{"compound": "AuZn(100) on ZnO(10-10)", "method": "r2SCAN+rVV10", "remark": "this method failed a lab check: work of separation", "work of separation per unit area [J m⁻²]": 1.92}
{"compound": "P63/mmc MoTe2(0001) on I4/mcm RbN3(100)", "method": "r2SCAN+rVV10 with HSE06 band edges", "VBO (MoTe2 relative to RbN3) [eV]": 0.990, "CBO (MoTe2 relative to RbN3) [eV]": -3.36}